[DFT-r2SCAN] CoZrO3 (R-3, #148) (remark: doubtful): hole mass (harmonic mean over directions) = 5.495 m_e
[DFT-r2SCAN] Ca2TiSnO6 (Fm-3m, #225) (remark: doubtful): hole mass (harmonic mean over directions) = 1.119 m_e
[DFT (LDA)] BaSrScSbO6 (R3, #146) (remark: doubtful): hole mass (harmonic mean over directions) = 1.437 m_e
[DFT-PBEsol] CsRbNaAs (P63mc) (remark: doubtful: the gap is so narrow that the bands may be inverted): hole mass (harmonic mean over directions) = 2.820 m_e
[r2SCAN+rVV10] C5H6N2O5 (P-1, #2), (001)-plane biaxial strain: -1.2%: hole mass (harmonic mean over directions) = 2.173 m_e
[DFT-PBEsol] ZrSiC2 (P3m1, #156), (0001)-plane biaxial strain: +0.75%: hole mass (harmonic mean over directions) = 0.305 m_e, energy relative to the unstrained cell = 1.158 meV/atom, mean in-plane stress, positive in tension = 2.057 GPa
[DFT-PBEsol] Sr3As2O8 (R-3m) (remark: doubtful): hole mass (harmonic mean over directions) = 2.063 m_e
[OFR2] Ca4SbS2Cl (I4/mmm, #139): hole mass (harmonic mean over directions) = 0.437 m_e